{"compound": "SiO2/GaN stack with interfaces on the polar GaN faces", "system": "Ga atom (bonded to 2 N at 1.89 to 1.95 Å and 2 O at 1.98 to 2.00 Å; bonded to the added O; 0.8 Å into the GaN from the interface at the Ga face (0001) of GaN) at an N vacancy with added O (charge +1; 1.3 Å into the GaN from the interface at the Ga face (0001) of GaN) in a stack", "method": "PBEsol ΔSCF on HSE06 geometries", "remark": "atoms' shifts narrowly missed their lab check; one small model of the interface", "Ga 2p core-level shift (CLS) from the mean binding energy inside the GaN in the absence of the defect [eV]": 1.44, "gallium 2p chemical shift excluding final-state screening, referred to the average photoemission line inside the GaN without the defect [eV]": 1.13, "Ga 2p final-state shift vs. the average peak position in the interior of the pristine GaN [eV]": 0.31}